Calculated properties

Crystal & Symmetry & System & Theory & Remark & Result & observed \\
\hline
β-SrSi2 & I41/amd & (100) surface, 6.6 Å film & DFT-PBEsol & - & mean distance to the nearest neighbour 2.591 Å; distance between the film's outermost nuclei 4.392 Å; shortest distance between two atoms 2.337 Å & - \\
InAlSb2 & R3m & (11-20) surface, 9.1 Å film & DFT (LDA) & - & theoretical band gap 0.86 eV & - \\
TaWMoS$_{6}$ & Cm & neutral sulfur monovacancy ($\mathrm{V_{S}}$) (site 4 of 6), 27-atom simulation cell & optB88-vdW & doubtful & density of states within about 0.4 eV of the Fermi level 0.330 states/eV per atom & - \\
WMoCuAl$_{5}$ & P4/mmm & neutral copper-on-molybdenum antisite ($\mathrm{Cu_{Mo}}$), 32-atom simulation cell & DFT-PBE & - & mean outward shift of the defect site's first shell of neighbours -0.018 Å; largest shift of a host atom 0.093 Å & - \\
Y$_{6}$Sc$_{4}$InGaN$_{12}$ & C2/m & - & DFT-r2SCAN & - & density 5.587 g/cm³; mean distance to the nearest neighbour 2.270 Å; lattice constant a 11.62 Å; lattice constant b 6.676 Å; lattice constant c 9.957 Å; β of the conventional cell 124.9 ° & - \\
rock-salt BaO & Fm$\bar{3}$m & (001) surface plane, 11.0 Å slab & DFT-r2SCAN & - & mean distance to the nearest neighbour 2.577 Å; distance between the film's outermost nuclei 8.263 Å; shortest distance between two atoms 2.560 Å & - \\
ordered Zr$_{0.5}$Ti$_{0.5}$Si & P2$_{1}$/m & - & DFT-PBEsol & without LO-TO splitting & highest zone-center phonon frequency 429 cm⁻¹ & - \\
B-type Sc2O3 & C2/m & neutral O interstitial, 30-atom cell & DFT-HSE06 & - & theoretical widest gap near the Fermi level 5.307 eV; theoretical gap between filled and empty levels 5.307 eV & undoped Sc2O3 (Ia-3): band gap 6.0 eV (approximate) \\
In2GaAsSb2 & Imm2 & (010) surface, 20.2 Å film & DFT-r2SCAN & - & ionization potential 4.64 eV & - \\
Zr3Al & Pm-3m & (111) surface, 5.1 Å film & DFT-PBE & - & work function 3.97 eV & - \\
Sb$_{2}$S$_{3}$ & R$\bar{3}$m & - & HSEsol & - & theoretical band gap 0.69 eV & Sb2S3 (orthorhombic, Pnma): band gap 1.72 eV (298 K, direct) \\
TiSe & Pnma & (010) surface plane, 6.8 Å slab & DFT-PBEsol & - & density of states within about 0.4 eV of the Fermi level 0.952 states/eV per atom & - \\
Pd$_{3}$PtGe$_{2}$Si$_{2}$ & Pm & - & DFT-PBEsol & - & mean distance from Pd to its 10 nearest neighbours 2.690 Å; mean distance from Pt to its 10 nearest neighbours 2.689 Å & - \\
ordered In$_{0.5}$Ga$_{0.5}$AlO$_{3}$ & Cm, no. 8 & In$_{Al}^{0}$ defect (site 1 of 2), 30-atom cell, μ$_{i}$ = μ$_{i}$(pure element) & optB88-vdW & doubtful: it includes the strain energy of another functional's geometry & formation energy 5.10 eV & - \\
vacancy-ordered double perovskite Rb$_{2}$WCl$_{6}$ & Fm$\bar{3}$m & neutral chlorine monovacancy ($\mathrm{V_{Cl}}$), 36-atom host supercell, chemical potentials taken from the elemental phases & r²SCAN+SOC & doubtful: it includes the strain energy of another functional's geometry & formation energy 3.33 eV & - \\
Al3GaN4 & Pm-3m & neutral N vacancy (next to 4 Al and 2 Ga), 32-atom cell, from the pure elements & DFT-PBE & doubtful: it includes the strain energy of another functional's geometry & formation energy 4.35 eV & - \\
MnCo$_{3}$ & P4/mmm & (110) surface plane, 5.9 Å slab & WC & - & theoretical band gap 0.00 eV & - \\
LaYO$_{3}$ & P3m1 & - & DFT-PBEsol & - & theoretical widest gap near the Fermi level 4.005 eV; theoretical gap between filled and empty levels 4.005 eV & - \\
TiHf$_{2}$C$_{2}$N & I4mm & - & DFT-r2SCAN & - & lattice constant a 3.184 Å; lattice constant c 13.57 Å & - \\
tungsten vanadium sulfide (WVS4) & P-6m2, #187 & Ta at the W position, 1 in 4 & DFT-HSE06 & - & net spin moment of the cell 3.941 μB; largest spin moment on one atom 1.006 μB & - \\
LuTiB2O6 & R-3 & - & DFT-PBEsol & doubtful: it includes the strain energy of another functional's geometry & energy of mixing from LuBO3 and TiBO3 in the R-3c structure 15.30 meV/atom & - \\
GeSi$_{2}$C$_{3}$ & P3m1 & gallium at the silicon position ($\mathrm{Ga_{Si}}$) (3-fold site), 1-in-8 replacement & MS2 & - & theoretical widest gap near the Fermi level 0.830 eV; theoretical gap between filled and empty levels 0.000 eV & - \\
Sr$_{2}$GaVO$_{6}$ & Fm$\bar{3}$m & neutral gallium-on-vanadium antisite ($\mathrm{Ga_{V}}$), 40-atom simulation cell & DFT (LDA) & - & largest spin moment on one atom 0.000 μB & - \\
Al$_{4}$PAs$_{2}$Sb & Cm & - & DFT-HSE06 & - & theoretical band gap 1.56 eV & - \\
CoGe & - & slab model of the (100) surface, ≈11 Å thick, Co → Pt substitution at the outermost Co sites & DFT-PBEsol & - & mean distance to the nearest neighbour 2.361 Å; height between the outermost atoms 10.38 Å; distance from a replaced site to the nearest atom of the rest of the film 2.409 Å & - \\
Pb$_{3}$Cd$_{2}$Te$_{5}$ & C2/m & - & DFT-r2SCAN & - & theoretical smallest direct gap 0.926 eV & - \\
Zr2SSe2Te & Pm & sheet, 2 layers & DFT (LDA) & doubtful & density of states within about 0.2 eV of the Fermi level 0.145 states/eV per atom & - \\
CdZnO2 & R3m & Ag substituting for Cd, 1 in 7 & DFT-r2SCAN & - & net spin moment of the cell 1 μB; largest spin moment on one atom 0.267 μB & - \\
ordered Sc$_{0.5}$Al$_{0.5}$N & P3m1 & (11$\bar{2}$0) surface plane, 10.0 Å slab & DFT (LDA) & - & ionization potential 4.59 eV & - \\
TaNbO$_{5}$ & Pm & zirconium at the tantalum position ($\mathrm{Zr_{Ta}}$), 1-in-4 replacement & revPBE & doubtful & substitution energy 0.60 eV & - \\
CuZr$_{2}$Sb$_{3}$ & P$\bar{4}$m2 & neutral antimony monovacancy ($\mathrm{V_{Sb}}$) (8-fold site), 24-atom simulation cell & DFT-PBE & - & density of states within about 0.4 eV of the Fermi level 0.622 states/eV per atom & - \\
ordered Hf$_{0.5}$Ti$_{0.5}$Ge & Amm2 & (010) surface plane, 5.6 Å slab & DFT (LDA) & - & mean distance to the nearest neighbour 2.639 Å; distance between the film's outermost nuclei 4.052 Å; shortest distance between two atoms 2.560 Å & - \\